DFT results

HSE06 on r2SCAN+rVV10 geometries predicts that AbC AcB-stacked ZrSSe on SnSe2, with ZrSSe ordered Se-Zr-S from the bottom (sites lettered from the bottom, anions in capitals, strained to a common lattice) (remark: not checked against measurements) has a top of the valence band at 0.24 of the distance from Γ to M referred to the vacuum level above of -6.313 eV, a layer 1 contribution to the VBM (layers counted from the bottom) of 99 %, a layer 2 contribution to the VBM (layers counted from the bottom) of 1 %, a vacuum-aligned CBM at M (top-side vacuum reference) of -4.985 eV, a layer-projected weight of the conduction band minimum (CBM) on layer 1 from the bottom of 43 % and a layer-projected weight of the conduction band minimum (CBM) on layer 2 from the bottom of 57 %.

r2SCAN+rVV10 predicts that two-layer GaSe in parallel orientation (lower layer AbbA, upper layer BccB) (at +2% biaxial strain, sites lettered from the bottom, anions in capitals) (remark: not checked against measurements) has a valence band maximum with respect to the top-side vacuum level, at 0.14 of the Γ→K distance of -5.658 eV, a layer 1 contribution to the VBM (layers counted from the bottom) of 49 %, a layer 2 contribution to the VBM (layers counted from the bottom) of 51 %, a vacuum-aligned CBM at the Gamma point (top-side vacuum reference) of -4.088 eV, a layer-projected weight of the conduction band minimum (CBM) on layer 1 from the bottom of 50 % and a layer-projected weight of the conduction band minimum (CBM) on layer 2 from the bottom of 50 %.

DFT-LDA gives a bilayer of GaSe-type Ga2SSe (Se-Ga-Ga-S from the bottom) on SnS2 in AbC AbbA stacking (sites lettered from the bottom, anions in capitals, strained to a common lattice) (remark: not checked against measurements) an energy of the valence band top measured from the vacuum level above of -6.159 eV and a conduction band minimum relative to the top vacuum level of -5.510 eV.

rev-vdW-DF2 with spin-orbit coupling predicts that a bilayer of H-MoSeTe (Se-Mo-Te from the bottom) on H-MoSeTe (Te-Mo-Se from the bottom) in AbA CbC stacking (sites lettered from the bottom, anions in capitals) (remark: not checked against measurements) has a VBM at Γ relative to the vacuum level above of -4.346 eV, a layer 1 contribution to the VBM (layers counted from the bottom) of 50 %, a layer 2 contribution to the VBM (layers counted from the bottom) of 50 %, an E_CBM(0.58 Γ→K) − E_vac (top side) of -3.736 eV, a layer-projected weight of the conduction band minimum (CBM) on layer 1 from the bottom of 50 % and a layer-projected weight of the conduction band minimum (CBM) on layer 2 from the bottom of 50 %.

HSE06 on r2SCAN+rVV10 geometries predicts that AbC AcB-stacked PtSSe on ZrS2, with PtSSe ordered Se-Pt-S from the bottom (sites lettered from the bottom, anions in capitals, strained to a common lattice) (remark: not checked against measurements) has a valence band maximum with respect to the top-side vacuum level, at 0.41 of the Γ→K distance of -6.971 eV, a layer 1 contribution to the VBM (layers counted from the bottom) of 2 %, a layer 2 contribution to the VBM (layers counted from the bottom) of 98 %, a vacuum-aligned CBM at M (top-side vacuum reference) of -5.927 eV, a layer-projected weight of the conduction band minimum (CBM) on layer 1 from the bottom of 99 % and a layer-projected weight of the conduction band minimum (CBM) on layer 2 from the bottom of 1 %.

HSE06 on r2SCAN+rVV10 geometries predicts that an antiparallel bilayer of GaSe-type AlS on HfS2 in AbC AccA stacking (sites lettered from the bottom, anions in capitals, strained to a common lattice) (remark: not checked against measurements) has a valence band maximum with respect to the top-side vacuum level, at 0.30 of the Γ→K distance of -6.639 eV, a layer 1 contribution to the VBM (layers counted from the bottom) of 10 %, a layer 2 contribution to the VBM (layers counted from the bottom) of 90 %, a vacuum-aligned CBM at M (top-side vacuum reference) of -4.990 eV, a layer-projected weight of the conduction band minimum (CBM) on layer 1 from the bottom of 100 % and a layer-projected weight of the conduction band minimum (CBM) on layer 2 from the bottom of 0.00 %.

PBEsol with spin-orbit coupling predicts that a monolayer of SnS-type Si2STe whose upper sublayer holds Si and S and whose lower sublayer holds Si and Te (relaxed from a polar start) (remark: not checked against measurements; another form is lower than the polar one) has a valence band maximum relative to the vacuum above, at 0.68 of the way from Γ to X of -4.108 eV and a conduction band minimum relative to the vacuum above (at 0.19 of the way from X to S) of -3.711 eV.

rev-vdW-DF2 predicts that AbA Ca-stacked BP on WSSe, with the WSSe atomic planes S, W, Se from the bottom up (sites lettered from the bottom, anions in capitals, strained to a common lattice) (remark: not checked against measurements) has an energy of the valence band top measured from the vacuum level above of -5.081 eV and a conduction band minimum relative to the top vacuum level of -4.384 eV.

HSE06 on r2SCAN+rVV10 geometries predicts that a bilayer of GaSe-type Ga2SSe (Se-Ga-Ga-S from the bottom) on PtSe2 in AbC BccB stacking (sites lettered from the bottom, anions in capitals, strained to a common lattice) (remark: not checked against measurements) has a valence band maximum with respect to the top-side vacuum level, at 0.21 of the Γ→K distance of -6.124 eV, a layer 1 contribution to the VBM (layers counted from the bottom) of 59 %, a layer 2 contribution to the VBM (layers counted from the bottom) of 41 %, a lowest conduction-band energy referred to the vacuum above (at 0.44 of the way from the zone centre to M) of -4.254 eV, a layer-projected weight of the conduction band minimum (CBM) on layer 1 from the bottom of 96 % and a layer-projected weight of the conduction band minimum (CBM) on layer 2 from the bottom of 4 %.

optB86b-vdW predicts that a bilayer of PtSSe (Se-Pt-S from the bottom) on PtS2 in AbC BcA stacking (sites lettered from the bottom, anions in capitals, strained to a common lattice) (remark: not checked against measurements) has an energy of the valence band top measured from the vacuum level above of -6.405 eV and a conduction band minimum relative to the top vacuum level of -5.379 eV.

rev-vdW-DF2 with spin-orbit coupling gives a 6-layer WSe2 film with layer sequence AbA BcB AbA BcB CaC BcB (anion sites in capitals, lettered from the bottom) (sites lettered from the bottom, anions in capitals) (remark: not checked against measurements) a VBM at Γ relative to the vacuum level above of -5.018 eV, a layer 1 contribution to the VBM (layers counted from the bottom) of 1 %, a layer 2 contribution to the VBM (layers counted from the bottom) of 5 %, a layer 3 contribution to the VBM (layers counted from the bottom) of 13 %, a layer 4 contribution to the VBM (layers counted from the bottom) of 33 % and a layer 5 contribution to the VBM (layers counted from the bottom) of 39 %.

rev-vdW-DF2 with spin-orbit coupling predicts that the bilayer of one H-WTe2 layer on one polar α-In2Se3-type Ga2S3 layer (1×1 on 1×1 cells, the polar layer strained to fit, the polar layer's dipole towards H-WTe2, which lies on its fourfold side) (remark: not checked against measurements) has a K-point valence band edge referenced to the upper vacuum level of -4.654 eV, a layer 1 contribution to the VBM (layers counted from the bottom) of 0.00 %, a layer 2 contribution to the VBM (layers counted from the bottom) of 100 %, a K-point conduction-band minimum (CBM) measured from the upper-surface vacuum level of -3.839 eV, a layer-projected weight of the conduction band minimum (CBM) on layer 1 from the bottom of 0.00 % and a layer-projected weight of the conduction band minimum (CBM) on layer 2 from the bottom of 100 %.

r2SCAN+rVV10 predicts that an NbOI2-type monolayer of TaOBrI (Br and I on alternate bridges, with the metals paired across Br) (relaxed from a polar start) (remark: not checked against measurements; it has no polar well) has a valence band maximum relative to the vacuum above (at X) of -5.560 eV and an Y-point conduction-band minimum (CBM) measured from the upper-surface vacuum level of -4.420 eV.

rev-vdW-DF2 with spin-orbit coupling predicts that a bilayer of GaSe-type GaInSe2 (Se-In-Ga-Se from the bottom) on SnSe2 in AbC BaaB stacking (sites lettered from the bottom, anions in capitals, strained to a common lattice) (remark: not checked against measurements) has a valence band maximum with respect to the top-side vacuum level, at 0.25 of the Γ→K distance of -5.798 eV, a layer 1 contribution to the VBM (layers counted from the bottom) of 26 %, a layer 2 contribution to the VBM (layers counted from the bottom) of 74 %, a vacuum-aligned CBM at M (top-side vacuum reference) of -5.291 eV, a layer-projected weight of the conduction band minimum (CBM) on layer 1 from the bottom of 97 % and a layer-projected weight of the conduction band minimum (CBM) on layer 2 from the bottom of 3 %.

r2SCAN+rVV10 predicts that AbC/BcA-stacked HfSSe over HfSe2 (S, Hf and Se planes from the bottom up) (sites lettered from the bottom, anions in capitals, strained to a common lattice) (remark: not checked against measurements) has a VBM at Γ relative to the vacuum level above of -5.897 eV, a layer 1 contribution to the VBM (layers counted from the bottom) of 99 %, a layer 2 contribution to the VBM (layers counted from the bottom) of 1 %, a vacuum-aligned CBM at M (top-side vacuum reference) of -5.163 eV, a layer-projected weight of the conduction band minimum (CBM) on layer 1 from the bottom of 66 % and a layer-projected weight of the conduction band minimum (CBM) on layer 2 from the bottom of 34 %.

DFT (PBEsol) gives 1L GaInS3 (α-In2Se3 prototype, bottom→top S-Ga-S-In-S) (relaxed from a polar start, fourfold metal below and sixfold above) (remark: not checked against measurements) an energy of the valence band top measured from the vacuum level above of -6.839 eV and a conduction band minimum relative to the top vacuum level of -5.913 eV.